DFT results

* LaMgPdGa2 in Imm2: r²SCAN absorption of a small sphere in water (400 to 700 nm) 17 μm²/μm³, absorption of a small sphere in water (700 to 1350 nm) 5.8 μm²/μm³
* Y2Rh2Cu15 in R-3m: r²SCAN absorption of a small sphere in water (400 to 700 nm) 16 μm²/μm³, absorption of a small sphere in water (700 to 1350 nm) 3.8 μm²/μm³
* CaLaPt8Ga2 in P6/mmm: r²SCAN absorption of a small sphere in water (400 to 700 nm) 15 μm²/μm³, absorption of a small sphere in water (700 to 1350 nm) 3.3 μm²/μm³
* HfTaAl6 in P4/mmm: r²SCAN absorption of a small sphere in water (400 to 700 nm) 6.9 μm²/μm³, absorption of a small sphere in water (700 to 1350 nm) 3.7 μm²/μm³
* V3MnFe2 in P4/mmm: r²SCAN absorption of a small sphere in water (400 to 700 nm) 11 μm²/μm³, absorption of a small sphere in water (700 to 1350 nm) 6.4 μm²/μm³
* MgCo2Ga in P4/mmm: r²SCAN absorption of a small sphere in water (400 to 700 nm) 16 μm²/μm³, absorption of a small sphere in water (700 to 1350 nm) 5.0 μm²/μm³
* VFe4Sn in F-43m: r²SCAN absorption of a small sphere in water (400 to 700 nm) 13 μm²/μm³, absorption of a small sphere in water (700 to 1350 nm) 3.0 μm²/μm³
* BaPd4Au8 in I4/mmm: r²SCAN absorption of a small sphere in water (400 to 700 nm) 20 μm²/μm³, absorption of a small sphere in water (700 to 1350 nm) 6.3 μm²/μm³
* Y2RhGa3 in Cm: r²SCAN absorption of a small sphere in water (400 to 700 nm) 17 μm²/μm³, absorption of a small sphere in water (700 to 1350 nm) 5.3 μm²/μm³
* Ti2AlSi2 in P4/mbm: r²SCAN absorption of a small sphere in water (400 to 700 nm) 11 μm²/μm³, absorption of a small sphere in water (700 to 1350 nm) 4.4 μm²/μm³
* Y2Zn2Se in R-3m: r²SCAN absorption of a small sphere in water (400 to 700 nm) 26 μm²/μm³, absorption of a small sphere in water (700 to 1350 nm) 8.2 μm²/μm³
* YNi2Ir3 in P6/mmm: r²SCAN absorption of a small sphere in water (400 to 700 nm) 11 μm²/μm³, absorption of a small sphere in water (700 to 1350 nm) 3.2 μm²/μm³